Calculated properties

Task: estimate the rVV10 result for monoclinic InSbSe4 [No. 10].
Answer: electronic density of states near the Fermi level (within about 0.4 eV) 0.578 states/eV per atom

Q: What does DFT-PBEsol give for the neutral point defect V_Ag (next to 4 Ag and 6 Al) in monoclinic YAg5Al7 [No. 5] (26-atom cell)?
A: The electronic density of states near the Fermi level (within about 0.4 eV) is 0.274 states/eV per atom.